First-principles data

Formula	Space group	Case	Theory	Result	experiment
PtPdIn	C2/m	-	r2SCAN	a 8.757 Å; lattice constant b 4.129 Å; cell length c 5.670 Å; ρ 13.88 g/cm3; avg. NN distance r_NN 2.771 Å; conventional unit cell angle β 103.7 deg	-
OsSi4P4	P1	-3% uniaxial strain parallel to [010]	r2SCAN	a 4.987 Å; lattice constant b 5.468 Å; cell length c 6.211 Å; ρ 4.739 g/cm3; avg. NN distance r_NN 2.254 Å; minimum first-shell coordination distance d_min of P 2.200 Å	-
ordered In0.5Ga0.5S0.75Se0.25	Cm	+1% (100) biaxial strain	r2SCAN+D3(BJ)	a 16.18 Å; lattice constant b 3.796 Å; cell length c 6.594 Å; ρ 4.505 g/cm3; avg. NN distance r_NN 2.395 Å; minimum first-shell coordination distance d_min of Ga 2.313 Å	-
C40 CrSi2	P6222	-0.5% biaxial strain in the (0001) plane	r2SCAN	a 4.343 Å; cell length c 6.330 Å; ρ 5.211 g/cm3; avg. NN distance r_NN 2.453 Å; minimum first-shell coordination distance d_min of Cr 2.455 Å; longest Cr–X distance (X = first-shell neighbor) 2.512 Å	unstrained CrSi2 (P6222): density 4.93 g/cm³ (298 K, experimental, not X-ray); unstrained CrSi2 (γ hP9, P6222): a = 4.42 Å